Computed values

Within r²SCAN, CsMgF3 (Pm-3m) is found to have a one-dimensional rms displacement of Cs atoms at 298 K of 0.087 Å, a one-dimensional rms displacement of Mg atoms at 298 K of 0.084 Å and a one-dimensional rms displacement of F atoms at 298 K of 0.097 Å.
Within r²SCAN, Na4MgGe2Se6 (C2) is found to have a one-dimensional rms displacement of Na atoms at 298 K of 0.159 Å, a one-dimensional rms displacement of Mg atoms at 298 K of 0.127 Å, a one-dimensional rms displacement of Ge atoms at 298 K of 0.101 Å and a one-dimensional rms displacement of Se atoms at 298 K of 0.117 Å.
Within r²SCAN, barium dicarbide (C2/c) is found to have a one-dimensional rms displacement of Ba atoms at 298 K of 0.128 Å and a one-dimensional rms displacement of C atoms at 298 K of 0.167 Å.
KDyS2 (R-3m) was studied in r2SCAN+rVV10, where its one-dimensional rms displacement of K atoms at 298 K equals 0.117 Å, its one-dimensional rms displacement of Dy atoms at 298 K equals 0.084 Å and its one-dimensional rms displacement of S atoms at 298 K equals 0.089 Å.
calcium selenate (I41/a) was studied in r²SCAN, where its one-dimensional rms displacement of Ca atoms at 298 K equals 0.088 Å, its one-dimensional rms displacement of Se atoms at 298 K equals 0.070 Å and its one-dimensional rms displacement of O atoms at 298 K equals 0.093 Å.
Within r²SCAN, Cs2Li2SiO4 (P-1) is found to have a one-dimensional rms displacement of Cs atoms at 298 K of 0.136 Å, a one-dimensional rms displacement of Li atoms at 298 K of 0.117 Å, a one-dimensional rms displacement of Si atoms at 298 K of 0.090 Å and a one-dimensional rms displacement of O atoms at 298 K of 0.114 Å.
Within r²SCAN, Sc3S2 (R-3m) is found to have a one-dimensional rms displacement of Sc atoms at 298 K of 0.086 Å and a one-dimensional rms displacement of S atoms at 298 K of 0.077 Å.
Mg2Te3O8 (C2/c) was studied in r²SCAN, where its one-dimensional rms displacement of Mg atoms at 298 K equals 0.087 Å, its one-dimensional rms displacement of Te atoms at 298 K equals 0.083 Å and its one-dimensional rms displacement of O atoms at 298 K equals 0.098 Å.
CaZn2N2 (P-3m1) was studied in r²SCAN, where its one-dimensional rms displacement of Ca atoms at 298 K equals 0.074 Å, its one-dimensional rms displacement of Zn atoms at 298 K equals 0.077 Å and its one-dimensional rms displacement of N atoms at 298 K equals 0.072 Å.
Within r²SCAN, ScHf5N6 (C2/m) is found to have a one-dimensional rms displacement of Sc atoms at 298 K of 0.057 Å, a one-dimensional rms displacement of Hf atoms at 298 K of 0.052 Å and a one-dimensional rms displacement of N atoms at 298 K of 0.060 Å.
CaGe(PO4)2 (C2/c) was studied in r²SCAN, where its one-dimensional rms displacement of Ca atoms at 298 K equals 0.091 Å, its one-dimensional rms displacement of Ge atoms at 298 K equals 0.061 Å, its one-dimensional rms displacement of P atoms at 298 K equals 0.062 Å and its one-dimensional rms displacement of O atoms at 298 K equals 0.083 Å.
CaPdAsO6 (P312) was studied in r²SCAN, where its one-dimensional rms displacement of Ca atoms at 298 K equals 0.086 Å, its one-dimensional rms displacement of Pd atoms at 298 K equals 0.063 Å, its one-dimensional rms displacement of As atoms at 298 K equals 0.069 Å and its one-dimensional rms displacement of O atoms at 298 K equals 0.085 Å.
Within r²SCAN, CeHf7O16 (P1) is found to have a one-dimensional rms displacement of Ce atoms at 298 K of 0.057 Å, a one-dimensional rms displacement of Hf atoms at 298 K of 0.055 Å and a one-dimensional rms displacement of O atoms at 298 K of 0.072 Å.
La3Al5O12 garnet was studied in r²SCAN, where its one-dimensional rms displacement of La atoms at 298 K equals 0.062 Å, its one-dimensional rms displacement of Al atoms at 298 K equals 0.061 Å and its one-dimensional rms displacement of O atoms at 298 K equals 0.070 Å.
ZnSeO3 (Pnma) was studied in r²SCAN, where its one-dimensional rms displacement of Zn atoms at 298 K equals 0.095 Å, its one-dimensional rms displacement of Se atoms at 298 K equals 0.073 Å and its one-dimensional rms displacement of O atoms at 298 K equals 0.087 Å.
Within r²SCAN, SrNi2Ge2 (I4/mmm) is found to have a one-dimensional rms displacement of Sr atoms at 298 K of 0.097 Å, a one-dimensional rms displacement of Ni atoms at 298 K of 0.130 Å and a one-dimensional rms displacement of Ge atoms at 298 K of 0.122 Å.
Within r2SCAN+U, ZnMn(CO3)2 (R-3) is found to have a one-dimensional rms displacement of Zn atoms at 298 K of 0.082 Å, a one-dimensional rms displacement of Mn atoms at 298 K of 0.082 Å, a one-dimensional rms displacement of C atoms at 298 K of 0.075 Å and a one-dimensional rms displacement of O atoms at 298 K of 0.089 Å.
Within r²SCAN, YO2 (P-1) is found to have a one-dimensional rms displacement of Y atoms at 298 K of 0.069 Å and a one-dimensional rms displacement of O atoms at 298 K of 0.096 Å.
Within r²SCAN, indium tellurate (P321) is found to have a one-dimensional rms displacement of In atoms at 298 K of 0.065 Å, a one-dimensional rms displacement of Te atoms at 298 K of 0.056 Å and a one-dimensional rms displacement of O atoms at 298 K of 0.079 Å.
Within r2SCAN+rVV10, Sr5Si2P6 (Pbam) is found to have a one-dimensional rms displacement of Sr atoms at 298 K of 0.097 Å, a one-dimensional rms displacement of Si atoms at 298 K of 0.085 Å and a one-dimensional rms displacement of P atoms at 298 K of 0.089 Å.
Within r²SCAN, Co3Al3Si (R-3m) is found to have a one-dimensional rms displacement of Co atoms at 298 K of 0.063 Å, a one-dimensional rms displacement of Al atoms at 298 K of 0.073 Å and a one-dimensional rms displacement of Si atoms at 298 K of 0.076 Å.
TmVO4 (I41/amd) was studied in r²SCAN, where its one-dimensional rms displacement of Tm atoms at 298 K equals 0.067 Å, its one-dimensional rms displacement of V atoms at 298 K equals 0.065 Å and its one-dimensional rms displacement of O atoms at 298 K equals 0.093 Å.
Within r2SCAN+rVV10, AlSiAsSe (P3m1) is found to have a one-dimensional rms displacement of Al atoms at 298 K of 0.108 Å, a one-dimensional rms displacement of Si atoms at 298 K of 0.103 Å, a one-dimensional rms displacement of As atoms at 298 K of 0.103 Å and a one-dimensional rms displacement of Se atoms at 298 K of 0.107 Å.
Within r²SCAN, SrCrO4 (P21/c) is found to have a one-dimensional rms displacement of Sr atoms at 298 K of 0.098 Å, a one-dimensional rms displacement of Cr atoms at 298 K of 0.086 Å and a one-dimensional rms displacement of O atoms at 298 K of 0.122 Å.